Calculated properties

When polar orthorhombic ZrO₂ with Ce substituting for 12.5% of the cations (on a (111) polar-phase template at 0% epitaxial strain, in its own energetically favored orientation, one Zr₂₈Ce₄O₆₄ quasirandom configuration) is calculated with GGA-PBEsol (remark: not checked against measurements), the energy relative to the polar Pca21 film is 0.0 meV per formula unit.
We ran LDA on HfO₂:Sc (Pca2₁, 12.5% cation-site substitution, 3.12% of O sites vacant for charge balance) (on a (001) polar-phase template at 0% epitaxial strain, in its own energetically favored orientation, one Hf₂₈Sc₄O₆₂ quasirandom configuration) (remark: not checked against measurements) and found that its energy relative to the polar Pca21 film is 0.0 meV per formula unit.
We ran HSE06 on r2SCAN+rVV10 geometries on t-phase Hf₀.₅Zr₀.₅O₂ (space group P42/nmc) with 12.5 cation% Ti (on a (111) polar-phase template at 0% epitaxial strain, in its own energetically favored orientation, one Hf₁₄Zr₁₄Ti₄O₆₄ quasirandom configuration) (remark: the same calculation in r2SCAN+rVV10 missed its lab check; the tetragonal cell is distorted, and is tetragonal only on average) and found that its energy relative to the polar Pca21 film is 13.0 meV per formula unit.
We ran LDA on polar Pca2₁ ZrO₂ with cation-site fractions of 6.25% La and 6.25% Ta (on a (001) polar-phase template at 0% epitaxial strain, in its own energetically favored orientation, one Zr₂₈La₂Ta₂O₆₄ quasirandom configuration) (remark: not checked against measurements) and found that its energy relative to the polar Pca21 film is 0.0 meV per formula unit.